First-principles data

formula & symmetry & system & functional & remark & frequency of the lowest Γ-point optical mode (negative values denote imaginary frequencies) [cm⁻¹] \\
\hline
HfSiC$_2$ & R3m, #160 & P = 3 GPa & DFT-PBE & - & 126.6 \\
Li$_{16}$Sb$_2$N$_8$O & R$\bar{3}$, #148 & - & SevenNet-l3i5 (machine-learned potential) & - & 120.9 \\
arsenic triselenide & C2/m, #12 & +2% biaxial strain in (100), no Poisson relaxation & PET-OMat-S+D3(BJ) (machine-learned potential) & - & 60.41 \\
Mn$_3$SO$_6$ & R$\bar{3}$, #148 & - & CHGNet 0.3.0 (machine-learned potential) & not the ground state & 105.0 \\
Hf$_2$FeCuO$_6$ & R3, #146 & - & DFT-PBE & - & 74.12 \\
TaWS4 & - & sheet & MACE-MPA-0 (machine-learned potential) & - & 78.38 \\
PbAgKN$_2$ & P$\bar{4}$m2, #115 & - & DFT-PBE & - & -49.34 \\
Pt$_2$GeSi & P4mm, #99 & - & DFT-PBEsol & - & 83.25 \\